orthorhombic Na3YF8 [Immm, #71]; r2SCAN; formation energy per atom: -2.9 eV atom⁻¹
Ti5Rh4In [P4/mmm]; r2SCAN; formation energy per atom: -0.7 eV atom⁻¹